Simulation summary

Q: What does PBE+D3(BJ) give for LiZr4N4Cl4 (space group R-3m) (-0.75% isotropic strain within the (0001) plane)?
A: The mean atomic volume is 16.3 A^3/atom.